GaN, Fe substituting for Ga paired with interstitial Be, charge +1, spin 2, about Cs symmetry, nucleus: Ga with 4 N at 1.92 to 1.96 Å, 3.15 Å from the atom with the most spin, mean of 2 alike by hybrid DFT (HSE06) → e²qQ/h for ⁶⁹Ga 7.19 MHz, quadrupole asymmetry parameter 0.76, spin density integrated over the atom's Voronoi cell 0.009 electrons, site-projected net spin of s character (PAW sphere) 0.002 electrons, l = 1 component of the spin population in the atom's PAW sphere 0.005 electrons, integrated d spin density inside the atomic PAW sphere 0.003 electrons
monoclinic Ga2O3, W substituting for Ga, charge +1, spin 1, on the Ga site with 6 O at a mean 2.00 Å, about C1 symmetry, nucleus: Ga with 4 O at 1.82 to 1.86 Å, 3.41 Å from the atom with the most spin by DD-PBE0 on HSE06 geometries → e²qQ/h for ⁶⁹Ga -22.8 MHz, spin density integrated over the atom's Voronoi cell 0.006 electrons